Computed values

HfNb3C4 [Pm-3m, no. 221]; PBEsol; ΔE_f: -0.73 eV/atom
ordered Ga0.5Sc0.25In0.25N [R-3m, no. 166]; PET-MAD-S 1.6 (machine-learned potential); ΔE_f: -0.61 eV/atom
Cd3SnSe4 [P4/mmm, no. 123]; LAK (remark: doubtful: it includes the strain energy of another functional's geometry); ΔE_f: -0.52 eV/atom
VNbCP [R3m, no. 160]; PW91 (remark: doubtful: it includes the strain energy of another functional's geometry); ΔE_f: -0.63 eV/atom
IrAgCu2 [P4/mmm]; r²SCAN; ΔE_f: 0.17 eV/atom
ordered Hf0.5Zr0.5N [P-6m2, no. 187]; PET-MAD-S 1.6 (machine-learned potential); ΔE_f: -1.95 eV/atom
LiGaAs [P6_3/mmc, no. 194]; r²SCAN; ΔE_f: -0.33 eV/atom
ordered Sn0.5Ge0.5S0.5Se0.5 [R3m, no. 160]; optB88-vdW; ΔE_f: -0.45 eV/atom
WMoC [R3m, no. 160]; r²SCAN; ΔE_f: -0.05 eV/atom
YScAlN3 [P3m1, no. 156]; SevenNet-l3i5 (machine-learned potential); ΔE_f: -1.48 eV/atom
PdAg2Sn [Fm-3m, no. 225]; PBEsol; ΔE_f: -0.11 eV/atom
GaAl2AsSb2 [Cm, no. 8]; PET-MAD-S 1.6 (machine-learned potential); ΔE_f: -0.34 eV/atom